DFT results

crystal; space group; case; measured; method; remark; electron affinity χ [eV]
Cd2PI (11-20); P3m1; 8.7 Å film; -; PBE0@PBE; -; 3.29
TlH; -; free-standing 2D crystal; -; revPBE; -; 3.82
chloromagnesite (magnesium dichloride); -; free-standing 2D crystal, 1 layer; -; r²SCAN+D3(BJ); -; 1.53
molybdic oxide-II; -; free-standing 2D crystal, 1 layer; MoO3 (Pnma): electron affinity = 6.4 eV; rev-vdW-DF2; -; 7.02
Cd4S3Se (010); Cm; 10.6 Å film; -; PBE+D3; -; 4.08
cristobalite-like GeSe2; I-42d; (110) surface, 12.2 Å film; -; HSE06@PBE; -; 4.35
GeSb2SeTe3; -; free-standing 2D crystal; -; hybrid DFT (HSE06); doubtful; 4.68
CdAs (010); Pbca; 7.8 Å film; -; rev-vdW-DF2; -; 4.12